DFT results

Cd5HgO6 (space group #12) by r²SCAN+D3(BJ) -> alloy formation enthalpy from the C2/c parent compounds HgO and CdO 23.68 meV per atom